tetragonal CaCo2P2 (space group I4/mmm) by BEEF-vdW (remark: without LO-TO splitting) => highest optical phonon frequency at Γ 354 1/cm
CaMg5Se6 (space group C2/m) by SevenNet-l3i5+D3(BJ) (machine-learned potential) (remark: without LO-TO splitting) => highest optical phonon frequency at Γ 292 1/cm